Simulation summary

Compound  Space group  Case  Functional  Result
B4NP2As  Pm, No. 6  -  r2SCAN+rVV10  volume per atom 10.6 Å³/atom
SrOBr  C2/m  at 6 GPa  PET-MAD-S 1.6+D3(BJ) (machine-learned potential)  min. optical phonon freq. at Γ (imag. as negative) 93.26 1/cm
InAl2BAs4  R3m  -  r²SCAN  lattice parameter a 3.950 angstrom; lattice constant c 39.08 angstrom; ρ 4.521 g/cm3; ⟨dNN⟩ 2.344 angstrom
Sc2SeP  R-3m, No. 166  -  GGA-PBEsol  electronic DOS in a window of about ±0.2 eV centered on the Fermi energy 0.383 states/eV per atom; ⟨vF⟩ 5.690 10⁵ m/s; G_Hill 63.53 GPa; E_Hill 156.1 GPa; second-order elastic constant C11 177.5 GPa; second-order elastic constant C12 48.14 GPa